Computed values

BLYP gives ZrTi₃C₃ in #63 (in the unit cell of Ti₃VC₃) a N(E) within ~0.4 eV of EF of 0.417 states/eV per atom.
GGA-PBEsol gives Ir₂MnGa in #123 (spin-parallel state) a N(E) within ~0.4 eV of EF of 0.429 states/eV per atom and a highest spin magnetic moment among all atomic sites of 3.371 μ_B.
GGA-PBEsol gives W3Hf2Ta3C8 in P2/m a N(E) within ~0.4 eV of EF of 0.309 states/eV per atom.
GGA-PBEsol predicts that Au4MnNiGe2S8 in Amm2 has a N(E) within ~0.4 eV of EF of 0.388 states/eV per atom, a spin polarisation in the vicinity of the Fermi level of 12.26 % and a highest spin magnetic moment among all atomic sites of 4.013 μ_B.